We ran r²SCAN+rVV10 on the reaction GeH4(g) + H* → GeH3* + H2(g) (exchange with a surface group; the molecule's Ge atom gives one of its own H atoms to the leaving group, and takes the surface's) at a surface Ge atom on H-terminated Ge(110) (cell cross-section 1.36 nm² parallel to the surface) and found that its bond distance of the new Ge-Ge bond in the product state is 2.43 angstrom and its formed Ge-H bond length in the final state (FS) is 1.52 angstrom.
We ran r²SCAN+rVV10 on the reaction GeH4(g) → GeH3* + H* (dissociative adsorption) at the two atoms of one dimer (bare Ge and bare Ge) on clean Si(001)-(2×1) surface with Ge as the topmost atomic layer (cell cross-section 2.36 nm² parallel to the surface) and found that its bond distance of the new Ge-Ge bond in the product state is 2.41 angstrom and its formed H-Ge bond length in the final state (FS) is 1.54 angstrom.